PuMn2Si2 in I4/mmm, (100) surface, 7.6 Å film
functional: PBEsol+SOC
magnetic moment: 1.73 μB/atom

CoPtCu in I4mm
functional: PBEsol+SOC
magnetic moment: 0.68 μB/atom

Ba2TbNbO6 in I4/m
functional: HISS
magnetic moment: 0.60 μB/atom

VTlF2, slab model of the (11-20) surface, thickness t ≈ 10 Å (ordered-cell indices), Al substitution at the outermost Tl sites
functional: HSE06
magnetic moment: 0.72 μB/atom

FeCo3(11-20) surface in R-3m, t_film = 4.9 Å
functional: HISS
magnetic moment: 2.25 μB/atom

iron platinum(100) surface in C2/m, t_film = 13.0 Å
functional: vdW-DF2
magnetic moment: 1.64 μB/atom

Hf2VTe6 in C2/m
functional: rVV10
magnetic moment: 0.18 μB/atom

MnAlSi(001) surface in P4/nmm, t_film = 11.4 Å
functional: r2SCAN
magnetic moment: 0.69 μB/atom

Tl2ReCl2Br4(001) surface in C2/m, t_film = 11.8 Å
functional: r2SCAN+rVV10
remark: not the ground state
magnetic moment: 0.33 μB/atom

AgNiO2 in C2/c, (001) surface, 9.9 Å film
functional: LDA
magnetic moment: 0.20 μB/atom

FePdNi4(100) surface in C2/m, t_film = 15.1 Å
functional: r2SCAN
magnetic moment: 1.08 μB/atom

AgFeRh4AlGa in I-4m2
functional: HSE06
magnetic moment: 0.64 μB/atom

VCrPt6 in P4/mmm
functional: WC
magnetic moment: 0.49 μB/atom

Ir3CoSi2(110) surface in Pmc2_1, t_film = 10.4 Å
functional: HSEsol
remark: doubtful: the run may have ended in a false, metastable or unconverged electronic or spin state
magnetic moment: 0.32 μB/atom

Fe5Ir4(100) surface in I4/mmm, t_film = 7.8 Å
functional: optPBE-vdW
magnetic moment: 1.52 μB/atom

MnAu8Cu2(001) surface in C2/m, t_film = 12.1 Å
functional: r2SCAN
magnetic moment: 0.41 μB/atom